{"compound": "In-Ga-O in the amorphous phase (In:Ga at. ratio 3:1)", "system": "O atom (bonded to 3 In and 1 Ga; 3.35 Å from the defect) at an O vacancy (charge +2; the missing O was bonded to 2 In and 1 Ga; nearest metals In at 2.3 Å, Ga at 2.3 Å, In at 2.4 Å, Ga at 3.2 Å and In at 3.4 Å)", "method": "r2SCAN meta-GGA", "remark": "such values missed their lab check; a learned potential made the glass; includes a lasting rearrangement of the glass", "¹⁷O QCC (C_Q) [MHz]": -2.90, "quadrupole asymmetry parameter η": 0.75}
{"compound": "amorphous In-Ga-Zn oxide (In:Ga:Zn = 3:2:1)", "system": "O atom (bonded to 2 In and 2 Ga; 2.68 Å from the defect) at an O vacancy holding one H (charge +1; as H on metal; the missing O was bonded to 1 In, 2 Ga and 1 Zn; nearest metals Ga at 1.9 Å, In at 2.4 Å, Zn at 2.5 Å, Ga at 2.6 Å and Ga at 3.5 Å)", "method": "HSE06 on r2SCAN geometries", "remark": "such values missed their lab check; a learned potential made the glass", "¹⁷O QCC (C_Q) [MHz]": 3.37}
{"compound": "In-Ga-O in the amorphous phase (In:Ga at. ratio 2:1)", "system": "O atom (bonded to 3 In and 1 Ga; 3.74 Å from the defect) at an O vacancy (charge +2; the missing O was bonded to 1 In and 2 Ga; nearest metals Ga at 2.6 Å, In at 2.7 Å, In at 2.9 Å, Ga at 2.9 Å and Ga at 3.5 Å)", "method": "LAK on r2SCAN geometries", "remark": "such values missed their lab check; a learned potential made the glass; includes a lasting rearrangement of the glass", "¹⁷O QCC (C_Q) [MHz]": 1.82}
{"compound": "In-Zn-O in the amorphous phase (In:Zn at. ratio 1:1)", "system": "O atom (bonded to 2 In and 1 Zn; to 3 In and 1 Zn without the defect; 2.42 Å from the defect) at an O vacancy (charge +2; the missing O was bonded to 3 In and 1 Zn; nearest metals In at 2.0 Å, Zn at 2.2 Å, In at 2.4 Å, In at 2.5 Å and In at 3.5 Å)", "method": "r2SCAN meta-GGA", "remark": "such values missed their lab check; a learned potential made the glass", "¹⁷O QCC (C_Q) [MHz]": 4.36, "quadrupole asymmetry parameter η": 0.51}
{"compound": "amorphous oxide with a metal composition of In:Ga:Zn = 4:1:1", "system": "O atom (bonded to 3 In; 3.38 Å from the defect) at interstitial H (charge -1; as H on metal; nearest metals In at 1.8 Å, In at 2.1 Å, Zn at 3.0 Å, In at 3.1 Å and In at 3.4 Å)", "method": "LAK on r2SCAN geometries", "remark": "such values missed their lab check; a learned potential made the glass; usually not the lowest form at this charge", "¹⁷O QCC (C_Q) [MHz]": 4.02}
{"compound": "In-Zn-O in the amorphous phase (In:Zn at. ratio 1:2)", "system": "O atom (bonded to 1 In and 3 Zn; to 4 Zn without the defect; 2.81 Å from the defect) at an O vacancy holding one H (charge +1; as H on metal; the missing O was bonded to 2 In and 2 Zn; nearest metals Zn at 1.9 Å, In at 2.0 Å, Zn at 2.3 Å, In at 2.4 Å and Zn at 3.3 Å)", "method": "HSE06 on r2SCAN geometries", "remark": "such values missed their lab check; a learned potential made the glass", "¹⁷O QCC (C_Q) [MHz]": -2.53}
{"compound": "amorphous oxide with a metal composition of In:Ga:Zn = 1:2:1", "system": "O atom (bonded to 2 Ga and 1 Zn; 3.44 Å from the defect) at interstitial H (charge -1; as a hydroxyl; nearest metals Zn at 2.5 Å, Zn at 2.5 Å, Ga at 2.6 Å, Ga at 2.6 Å and Ga at 2.9 Å)", "method": "r2SCAN meta-GGA", "remark": "such values missed their lab check; a learned potential made the glass; metals trap two of the electrons, and in HSE06 such forms are almost never as stable as charge +1; includes a lasting rearrangement of the glass; the sign means little, as η is near 1", "¹⁷O QCC (C_Q) [MHz]": -4.51, "quadrupole asymmetry parameter η": 0.90}
{"compound": "amorphous Ga2O3", "system": "O atom (bonded to 3 Ga at 1.81 to 1.98 Å), defect-free, quenched sample 5", "method": "r2SCAN with semicore states", "remark": "such values missed their lab check; a learned potential made the glass", "¹⁷O QCC (C_Q) [MHz]": 5.85}
{"compound": "amorphous oxide with a metal composition of In:Ga:Zn = 1:4:1", "system": "O atom (neighbours Ga at 1.85 Å (which has 4 O), Ga at 1.92 Å (5 O), Ga at 1.95 Å (4 O); 3.72 Å from the defect) at interstitial H (charge -1; as H on metal; nearest metals In at 1.9 Å, Ga at 1.9 Å, Zn at 2.6 Å, Ga at 2.8 Å and Zn at 3.1 Å)", "method": "LAK on r2SCAN geometries", "remark": "such values missed their lab check; a learned potential made the glass; usually not the lowest form at this charge; includes a lasting rearrangement of the glass", "¹⁷O QCC (C_Q) [MHz]": 3.27, "quadrupole asymmetry parameter η": 0.07}
{"compound": "In-Zn-O in the amorphous phase (In:Zn at. ratio 2:1)", "system": "O atom (bonded to 3 In and 1 Zn at 2.04 to 2.24 Å), quenched sample no. 8, free of defects", "method": "r2SCAN with semicore states", "remark": "such values missed their lab check; a learned potential made the glass", "¹⁷O QCC (C_Q) [MHz]": 1.34}
{"compound": "Ga-Zn-O in the amorphous phase (Ga:Zn at. ratio 5:1)", "system": "O atom (bonded to 3 Ga at 1.87 to 1.94 Å), quenched sample no. 4, free of defects", "method": "LAK on r2SCAN geometries", "remark": "such values missed their lab check; a learned potential made the glass", "¹⁷O QCC (C_Q) [MHz]": 4.94}
{"compound": "amorphous oxide with a metal composition of In:Ga:Zn = 3:1:1", "system": "O atom (bonded to 1 In, 1 Ga and 1 Zn; 3.59 Å from the defect) at an O vacancy with one H 2.7 Å away (charge -1; as H on metal; the missing O was bonded to 4 In; the metals nearest to the vacant site are In at 1.9 Å, In at 2.3 Å, In at 2.6 Å, In at 2.7 Å and In at 2.8 Å)", "method": "LAK on r2SCAN geometries", "remark": "such values missed their lab check; a learned potential made the glass; it may ionize in a larger cell; metals trap two of the electrons, and in HSE06 such forms are almost never as stable as charge +1", "¹⁷O QCC (C_Q) [MHz]": 5.11}